DFT (PBEsol) run on Ca₂TiSiSe₂O₁₂ (C2) finished: excess enthalpy over a mechanical mixture of P312 CaTiSeO₆ and P312 CaSiSeO₆ = 4.420 meV per atom